Calculated properties

Formula & Space group & Functional & Result \\
\hline
Bi4MnTe7 & C2/m & r2SCAN+rVV10 & CBM effective mass 0.21 m0 \\
BaO2 & C2/c & r2SCAN shifted to the HSE06 gap & direct-transition absorption onset at α = 1 × 10⁴ cm⁻¹ 5.39 eV; computed excess of the optical onset over the energy gap 0.40 eV; direct-transition absorption onset at α = 10 × 10⁴ cm⁻¹ 5.72 eV; direct-transition absorption coefficient α(589 nm) 0.00 per μm; maximum theoretical PV efficiency for a 0.5-micrometer-thick absorber (direct absorption only) 0.0 % \\
I-Cu$_2$WS$_4$ & I$\bar{4}$2m & r2SCAN+rVV10 & stiffness matrix element C$_{11}$ 122 GPa; stiffness matrix element C$_{12}$ 14.4 GPa; stiffness matrix element C$_{13}$ 12.6 GPa; stiffness matrix element C$_{33}$ 28.1 GPa; stiffness matrix element C$_{44}$ 12.9 GPa; stiffness matrix element C$_{66}$ 23.4 GPa \\
Pa$_2$BeB$_{10}$ & Pbam & r2SCAN meta-GGA & Pa 6d projected DOS at the Fermi level (states/eV per Pa atom) 0.32; Pa 5f projected DOS at the Fermi level (states/eV per Pa atom) 2.20; B 2p projected DOS at the Fermi level (states/eV per B atom) 0.091 \\
Pt$_5$Cu$_2$Ge & Pbam & r2SCAN meta-GGA & magnitude of the Ge quadrupole coupling constant 32.4 MHz; highest nuclear quadrupole resonance frequency of germanium 5.34 MHz \\
CdZnTeSe & R3m & r2SCAN+rVV10 & stiffness matrix element C$_{11}$ 84.0 GPa; stiffness matrix element C$_{12}$ 39.4 GPa; stiffness matrix element C$_{13}$ 34.7 GPa; stiffness matrix element C$_{33}$ 91.4 GPa; stiffness matrix element C$_{44}$ 15.8 GPa; stiffness matrix element C$_{14}$ -7.0 GPa \\
Hf$_2$RuPdSb$_2$ & I$\bar{4}$2d & r2SCAN meta-GGA & B/G ratio 2.24; longitudinal sound velocity v$_L$ 4.66 km/s; v$_t$ 2.47 km/s; average speed of sound 2.76 km/s; Debye temp. 299 K; minimum lattice thermal conductivity κ$_{min}$ 0.71 W m⁻¹ K⁻¹ \\
BaSrMg$_2$Sn$_2$ & P$\bar{3}$m1 & r2SCAN meta-GGA & Ba 5d projected DOS at the Fermi level (states/eV per Ba atom) 0.18; Sr 4d projected DOS at the Fermi level (states/eV per Sr atom) 0.11; Sn 5s projected DOS at the Fermi level (states/eV per Sn atom) 0.004; Sn 5p projected DOS at the Fermi level (states/eV per Sn atom) 0.098 \\